## loss of one H atom from adsorbed CH2C(C)C(C)CH2O to the Ru(0001) surface, leaving CH2C(C)C(C)CHO* and H*
harmonic transition-state theory on RPBE//rev-vdW-DF2 results
log10 k_fwd (s⁻¹) at 200 °C: 3.7
log10 k_fwd (s⁻¹) at 300 °C: 5.3
log10 k_fwd (s⁻¹) at 400 °C: 6.5
log10 of the backward rate constant in site⁻¹ s⁻¹ at 300 °C and unit coverages: 2.1

## reaction Mo((CH3)3CN)2(N(CH3)2)2* + O* → Mo(CH3C(CH2)(CH3)N)((CH3)3CN)(N(CH3)2)2* + OH* on Mo(110) precovered with 9.1 O per nm², periodic surface cell of 1.75 square nanometres
harmonic transition-state theory on r²SCAN+rVV10//rev-vdW-DF2 results
remark: the same calculation in rev-vdW-DF2 missed its lab check on clean surfaces' barriers; the layer rearranges into a higher form than its reference, and a lower one may exist; may be too fast, as any rise to the separated fragments isn't counted
200 °C forward rate constant per site at unit coverages, log10(k/s⁻¹): -5.5
300 °C forward rate constant per site at unit coverages, log10(k/s⁻¹): -2.2
400 °C forward rate constant per site at unit coverages, log10(k/s⁻¹): 0.1

## the reaction CH2CHCHCH2* → CH2CHCCH2* + H* on Rh(211)
harmonic transition-state theory on r²SCAN+rVV10//rev-vdW-DF2 results
remark: the same calculation in rev-vdW-DF2 missed its lab check on barriers; the slab's lower magnetic state isn't used
log10 k_fwd (s⁻¹) at 200 °C: 3.3
log10 k_fwd (s⁻¹) at 300 °C: 4.9
log10 k_fwd (s⁻¹) at 400 °C: 6.1
log10 of the backward rate constant in site⁻¹ s⁻¹ at 300 °C and unit coverages: 7.9
common logarithm of the reaction probability per molecule striking the surface from the gas at 300 °C: 0.0